Computed values

[HSE06] triclinic Ca6La6AuGa17O6S36 (P1): calculated band-gap energy (incl. SOC) = 1.28 eV, crystallographic density Dx = 3.88 g/cc, formation energy ΔEcp relative to the most competing phases = 34 meV atom⁻¹
[r2SCAN] triclinic GdY17Ga6O36 (P1) (remark: the magnetic order is undecided): maximum atomic magnetic moment μ_max = 6.83 μB, saturation magnetisation μ_0M_s = 0.10 T, ferromagnetic stabilization energy relative to the lowest competing magnetic order = 0.0 meV per magnetic atom
[r2SCAN] monoclinic SrRh3O6 (C2/m): E_form = -1.39 eV per atom
[r2SCAN] In2V2O7 (Fd-3m), (211) surface (remark: perhaps lowered by a distortion): γ_surf = 0.82 J/m2
[r2SCAN] SnGe3O8 (P-421m): E_form = -1.80 eV per atom
[r2SCAN+rVV10] rhombohedral Ba3SiO (R-3c), (01-18) surface: γ_surf = 0.69 J/m2
[r2SCAN] tetragonal LiBO2 (I-42d): crystallographic density Dx = 2.89 g/cc, formation energy ΔEcp relative to the most competing phases = -17 meV atom⁻¹, cohesive energy of the solid = 5.89 eV per atom; vs lab value: LiBO2 (P21/c): density = 2.18 g/cm³
[r2SCAN] FeCo11 (P-62m): E_form = 0.04 eV per atom